Simulation summary

* LaIrAuGe2 in P4/nmm: r2SCAN ε1 at 633 nm -2.2, absorptive part ε2 of the complex permittivity for 633 nm light 12
* HfZnIn in P-6m2: r2SCAN ε1 at 633 nm 5.6, absorptive part ε2 of the complex permittivity for 633 nm light 18
* ε-HfH2 in I4/mmm: r2SCAN ε1 at 633 nm 0.08, absorptive part ε2 of the complex permittivity for 633 nm light 18
* In3Te in I4/mmm: r²SCAN+rVV10 ε1 at 633 nm -13, absorptive part ε2 of the complex permittivity for 633 nm light 35
* LaYIn in I4mm: r2SCAN ε1 at 633 nm -0.73, absorptive part ε2 of the complex permittivity for 633 nm light 21
* Pd3Bi2S2 in I2_13: r2SCAN ε1 at 633 nm -0.41, absorptive part ε2 of the complex permittivity for 633 nm light 17
* Ru2Ir3Zn in P4/mmm: r2SCAN ε1 at 633 nm -14, absorptive part ε2 of the complex permittivity for 633 nm light 33
* La4ScZn in P4/mmm: r2SCAN ε1 at 633 nm -10, absorptive part ε2 of the complex permittivity for 633 nm light 23
* YTi2Co3 in P4/mmm: r2SCAN ε1 at 633 nm 9.5, absorptive part ε2 of the complex permittivity for 633 nm light 22
* YIrSn2 in Cmcm: r2SCAN ε1 at 633 nm 2.4, absorptive part ε2 of the complex permittivity for 633 nm light 21
* HoPd2Ge2 in I4/mmm: r2SCAN ε1 at 633 nm -4.3, absorptive part ε2 of the complex permittivity for 633 nm light 11
* YPdSn2 in P4/nmm: r2SCAN ε1 at 633 nm -15, absorptive part ε2 of the complex permittivity for 633 nm light 12
* KAmSe2 in R-3m: r²SCAN+rVV10 ε1 at 633 nm 6.7, absorptive part ε2 of the complex permittivity for 633 nm light 2.1
* Zr2PdIn in P4/mmm: r2SCAN ε1 at 633 nm -1.3, absorptive part ε2 of the complex permittivity for 633 nm light 16
* Pd5Ag6 in C2/m: r2SCAN ε1 at 633 nm -6.0, absorptive part ε2 of the complex permittivity for 633 nm light 16
* Ho2CdGe2 in P4/mbm: r2SCAN ε1 at 633 nm 12, absorptive part ε2 of the complex permittivity for 633 nm light 18
* ThB12 in Fm-3m: r2SCAN ε1 at 633 nm 9.0, absorptive part ε2 of the complex permittivity for 633 nm light 4.6
* Mg2In6Sn in C2/m: r2SCAN ε1 at 633 nm -36, absorptive part ε2 of the complex permittivity for 633 nm light 21
* Sc3Al5 in Cmcm: r2SCAN ε1 at 633 nm -2.0, absorptive part ε2 of the complex permittivity for 633 nm light 18
* HfPd4Zn2Sn in P4/mmm: r2SCAN ε1 at 633 nm -0.07, absorptive part ε2 of the complex permittivity for 633 nm light 11
* Sr2AgAl3Ge4 in P-4m2: r2SCAN ε1 at 633 nm 7.6, absorptive part ε2 of the complex permittivity for 633 nm light 20
* Sc3ZrC2Se2 in P3m1: r2SCAN ε1 at 633 nm 16, absorptive part ε2 of the complex permittivity for 633 nm light 11
* TiCo4Ga in F-43m: r2SCAN ε1 at 633 nm -4.1, absorptive part ε2 of the complex permittivity for 633 nm light 28
* BaPdAuAl2 in P4/nmm: r2SCAN ε1 at 633 nm -11, absorptive part ε2 of the complex permittivity for 633 nm light 14